DFT results

[r²SCAN] O vacancy with one H inside, in amorphous InZnO (cation ratio In:Zn = 5:1), defect charge -1, H bridging two In at 1.73 and 2.19 Å, H to nearest O 2.33 Å (remark: a learned potential made the glass; this method's wavenumbers just missed their lab check): highest hydrogen mode frequency, harmonic = 1765 1/cm, Bader net charge on hydrogen = -0.40 e
[r²SCAN] interstitial H in amorphous In-Zn oxide (In:Zn = 1:2), charge -1, with H bonded to Zn at 1.60 Å, In at 2.25 Å, and 2.44 Å from the nearest O (remark: a learned potential made the glass; this method's wavenumbers just missed their lab check): highest hydrogen mode frequency, harmonic = 1667 1/cm, Bader net charge on hydrogen = -0.44 e
[r²SCAN] H_i in a-In-Ga-Zn-O (In:Ga:Zn = 3:1:1), charge state q = -1, H with one Zn neighbor at 1.63 Å, In neighbors at 1.87 and 2.28 Å and the closest O 2.44 Å away (remark: a learned potential made the glass; this method's wavenumbers just missed their lab check): highest hydrogen mode frequency, harmonic = 1776 1/cm, Bader net charge on hydrogen = -0.46 e
[r²SCAN] hydrogen-occupied oxygen vacancy (one H) in a-In-Ga-Zn-O, metal atomic ratio In:Ga:Zn = 2:1:3, defect charge +1, H bridging two In at 1.97 and 2.03 Å, H to nearest O 2.64 Å (remark: a learned potential made the glass; this method's wavenumbers just missed their lab check): highest hydrogen mode frequency, harmonic = 1079 1/cm, Bader net charge on hydrogen = -0.46 e